We ran r2SCAN+rVV10 on r2SCAN geometries on an interstitial Au atom in fluorinated silicate glass (SiOF) containing 7% F (mean over cells' lowest sites) (remark: not checked against measurements; the glass is a bond-switching model) and found that its (1+/0) donor level above the valence band is 3.26 eV and its (0/1-) acceptor level above the valence band is 3.94 eV.
We ran DFT (r2SCAN) on the interstitially P-doped Σ3 (111)[1-10] symmetric tilt GB in bcc W (one P atom per 0.17 nm² of boundary, pulled along its normal at 0 K with the lateral lattice held, 30-site bicrystal 4.5 Å across at its narrowest with boundaries 14 Å apart, strain counted from the clean bicrystal's length) (remark: not fully relaxed) and found that its maximum void radius under 27% tensile strain, atomic radii not subtracted is 2.8 Å and its maximum transverse slip between neighbouring atoms at 27% strain is 2.4 Å.
When Mo diffusing by the vacancy mechanism in AlOs (space group No. 221) (starting from Mo on Os's site and a vacancy of Os, whose lowest pair has Mo moved to Al's site) is calculated with RPBE on r2SCAN geometries (remark: not checked against measurements; the host rearranges differently round the pair and the lone vacancy), the solute–vacancy binding energy (positive = attractive) is 0.43 eV.
We ran r2SCAN ΔSCF on HSE06 geometries on an O atom (bonded to 1 Si at 1.59 Å and 1 Ga at 1.79 Å with an angle of 129°; 3.7 Å from the defect's centre; 0.9 Å into the amorphous SiO2 from the interface at the Ga face (0001) of GaN) at an N vacancy with added F (charge 0; 0.2 Å into the GaN from the interface at the Ga face (0001) of GaN) in a stack of SiO2/GaN stack with interfaces on the polar GaN faces (remark: atoms' shifts narrowly missed their lab check; one small model of the interface) and found that its O 1s core-electron binding energy shift (ΔCEBE), zeroed at the interior average of the amorphous SiO2 film without the defect is -1.50 eV.
When Sb diffusing by the vacancy mechanism in Al2Pt (space group No. 225) (on Al's site, paired with a vacancy of Al) is calculated with RPBE on r2SCAN geometries (remark: not checked against measurements; activation energies built on it missed their lab check), the migration barrier in all three dimensions is 1.21 eV and the highest transition-state energy among the impurity hops, referenced to the ground-state impurity–vacancy complex is 1.21 eV.
We ran harmonic transition-state theory on r2SCAN+rVV10//rev-vdW-DF2 on the reaction MoCl5* + Si* → MoCl4* + SiCl* on Mo/Si-terminated tetragonal MoSi2(110) (remark: the same calculation in rev-vdW-DF2 missed its lab check on barriers) and found that its lg(kf/s⁻¹) at 200 °C, site-normalised, unit coverages is 4.6, its lg(kf/s⁻¹) at 300 °C, site-normalised, unit coverages is 6.0, its lg(kf/s⁻¹) at 400 °C, site-normalised, unit coverages is 7.1 and its common logarithm of the rate constant of the back reaction in s⁻¹ per site, at 300 °C and unit coverages is 3.2.
We ran RPBE on substitutional S (for Al) at the NiAl/wurtzite-AlN (110)/(000-1) coincidence interface, AlN N-terminated (one solute atom per 0.93 nm², matched at 8:11 surface cells, rotated by 12.4°, AlN strained by 3.7% and -2.7%) (remark: the same calculation in r2SCAN missed its lab check; an idealized interface, with no sites tried inside the AlN; a lower, rearranged form isn't counted; the conductor would break within itself first) and found that its Rice-Wang ΔW_sep per solute, solute retained on the cleaved NiAl surface (< 0 embrittling) is -1.09 eV.
When the Ir(111)/Pca2_1-Hf0.5Zr0.5O2(111)/Ir(111) junction in short circuit (6 cation planes thick, ordered alloy, fcc Ir strained to fit the film, abrupt single-domain model, polarization counted from cubic fluorite, with 1/2 O removed for each outermost cation at its top interface, polarized away from the top interface) is calculated with PBEsol on r2SCAN+rVV10 geometries (remark: not checked against measurements), the ΔΦBn (top interface, vs. stoichiometric interface) is -0.14 eV.